Compound  Symmetry  System  measured  Method  Remark  Result
Rh2O3(II)-type In<sub>2</sub>O<sub>3</sub>  -  biaxially strained by -3% in the (010) plane  -  r²SCAN  -  lowest optical phonon at the zone centre (negative if imaginary) 98.63 cm⁻¹
ordered Hf<sub>0.5</sub>Ti<sub>0.5</sub>N  P-3m1  -  -  GGA-PBEsol  -  elastic constant C33 608.1 GPa; elastic constant C44 101.1 GPa; Poisson's ratio (Hill average) 0.266; longitudinal speed of sound in a polycrystal 6.924 km/s; transverse speed of sound in a polycrystal 3.912 km/s; elastic Debye temperature 593.4 K
AuHfPt<sub>2</sub>  I4/mmm  biaxially strained by -0.5% in the (001) plane  -  PET-MAD-S 1.6 (machine-learned potential)  -  lowest optical phonon at the zone centre (negative if imaginary) 107.3 cm⁻¹
Pb2Cd2S3Te  Cm  -0.8% uniaxial strain along [010]  -  PET-MAD-S 1.6 (machine-learned potential)  -  energy relative to the unstrained cell 0.380 meV/atom; uniaxial stress, positive in tension -0.573 GPa
AgCd  R-3m  -  -  r²SCAN  -  resistivity times mean free path, ρλ (along c) 9.521 10⁻¹⁶ Ω m²
Au<sub>2</sub>Ba<sub>2</sub>Ge<sub>4</sub>SbSn  Amm2  -  -  r²SCAN  -  density of states within about 0.2 eV of the Fermi level 0.288 states/eV per atom
TaV<sub>2</sub>W<sub>3</sub>  Amm2  using the TaNb<sub>2</sub>W<sub>3</sub> cell parameters  -  GGA-PBEsol  -  electron-phonon coupling constant λ 0.494; electrons' mean free path at 300 K 6.323 nm
In<sub>2</sub>MgS<sub>2</sub>SeTe  P1  -  -  r²SCAN  without LO-TO splitting  highest zone-center phonon 325 cm⁻¹
CN<sub>2</sub>Ru<sub>3</sub>  Amm2  -  -  PET-OMat-S (machine-learned potential)  -  lowest optical phonon at the zone centre (negative if imaginary) -151.4 cm⁻¹
Al<sub>5</sub>As<sub>3</sub>N<sub>2</sub>  R3m  -  -  r²SCAN  -  lowest optical phonon at the zone centre (negative if imaginary) 58.11 cm⁻¹
HfAuNiCu  Pmmm  -  -  MS-PBEl  -  density of states within about 0.2 eV of the Fermi level 0.964 states/eV per atom; mean Fermi velocity 2.848 10⁵ m/s
CsMg4P2As  P4/mmm  -  -  LAK  -  volume 26 Å³ per atom
AlAs<sub>2</sub>Ga<sub>3</sub>SeSn  Cm  -  -  PET-MAD-S 1.6 (machine-learned potential)  -  volume 25 Å³ per atom
F<sub>6</sub>GaInMn  P312  +3% biaxial (0001) strain at constant perpendicular cell length  -  GGA-PBEsol  -  magnetic moment 0.6 μB per atom
FeNb<sub>2</sub>  P-3m1  pressure: 2.5 GPa  -  HSE06  -  density of states within about 0.2 eV of the Fermi level 0.335 states/eV per atom
O<sub>4</sub>ScY  Cm  biaxially strained by +2% in the (010) plane  -  GGA-PBEsol  -  volume 12 Å³ per atom
Cs2AuScH6  Cm  -  -  rev-vdW-DF2  doubtful: it includes the strain energy of another functional's geometry  formation energy -0.3 eV per atom
BaO<sub>2</sub>  Cmcm  -  BaO2 (I4/mmm): formation enthalpy -629.7 kJ/mol (298 K)  HSE06  doubtful: it relaxed to a cell whose proportions differ from the given one's by over 8%  formation energy -1.9 eV per atom
Al<sub>4</sub>FeRu<sub>3</sub>  P4/mmm  -  -  HSE06  -  formation energy -0.7 eV per atom
ordered Cd<sub>0.8</sub>Hg<sub>0.2</sub>Se  R3m  pressure: 8 GPa  -  GGA-PBEsol  -  calculated smallest direct gap 0.206 eV
NaO<sub>8</sub>S<sub>2</sub>Sc  P-3m1  -  -  SevenNet-0 (machine-learned potential)  -  lowest optical phonon at the zone centre (negative if imaginary) -59.21 cm⁻¹
Ag<sub>4</sub>AuSn  C2  -  -  r²SCAN  -  lattice constant a 9.057 Å; lattice constant b 5.020 Å; lattice constant c 5.654 Å; density 11.33 g/cm³; mean distance to the nearest neighbour 2.907 Å; β of the conventional cell 121.6 °
CuS  Fm-3m  -  -  MS-PBEl  -  density of states within about 0.4 eV of the Fermi level 0.519 states/eV per atom
CMoNNb  R3m  pressure: 5 GPa  -  HSE06  -  lowest optical phonon at the zone centre (negative if imaginary) 174.9 cm⁻¹
Hf<sub>2</sub>TaW<sub>3</sub>  P4/mmm  -  -  LDA  -  volume 17 Å³ per atom
NaBaAgSnTe4  I-4  -  -  GGA-PBEsol  doubtful  mean electronic relative permittivity 10.04; long-wavelength refractive index (mean over directions) 3.169
Co3Zn  P4/mmm  -  -  rev-vdW-DF2  -  calculated band gap 0.0 eV
D022 Pd<sub>3</sub>V  -  applied [100]–[001] shear of +4.5%  -  HSE06  doubtful: the cell isn't fully relaxed  calculated band gap 0.0 eV
Ag<sub>2</sub>Cl<sub>2</sub>CsI  P2<sub>1</sub>/m  -  -  vdW-DF-cx  -  calculated smallest direct gap 2.269 eV
CaCl<sub>3</sub>In  Cmcm  -  -  SevenNet-l3i5 (machine-learned potential)  -  formation energy -1.8 eV per atom
PdPtScY  F-43m  -  -  r²SCAN  -  lattice constant a 6.786 Å; density 9.252 g/cm³; mean distance to the nearest neighbour 2.939 Å
HfMo<sub>2</sub>O<sub>8</sub>  P-3m1  -  -  rVV10  doubtful: it relaxed to a cell whose proportions differ from the given one's by over 8%  hole mass (harmonic mean over directions) 2.909 m_e; elastic constant C11 64.70 GPa; elastic constant C12 124.3 GPa; elastic constant C13 23.92 GPa; elastic constant C33 13.16 GPa; elastic constant C44 -29.32 GPa